According to PBEsol ΔSCF on HSE06 geometries, a Ge atom (bonded to 3 Si at 2.41 to 2.56 Å; 2.1 Å from the defect's centre; 0.7 Å into the Si0.5Ge0.5 from the interface) at a Si vacancy (charge 0; 2.1 Å into the Si0.5Ge0.5 from the interface) in a stack of fully strained Si0.5Ge0.5 epilayer on (001)-oriented silicon (remark: atoms' shifts narrowly missed their lab check; one small model of the interface) has a Ge 2p binding energy minus its average over interior sites of the Si0.5Ge0.5 without the defect of -0.26 eV, an initial-state contribution to the Ge 2p core-level shift relative to the mean line position inside defect-free Si0.5Ge0.5 of 0.03 eV and a final-state contribution to the Ge 2p binding-energy shift relative to the mean line inside defect-free Si0.5Ge0.5 of -0.29 eV.